* Ho1 In3 in Pm-3m: BEEF-vdW formation energy -0.4 eV per atom
* F4 Ni1 Sr1 in Cmc21, (010) facet, t_film = 21.5 Å: r2SCAN+rVV10 (remark: not the ground state) total magnetic moment per atom 0.3 Bohr magnetons per atom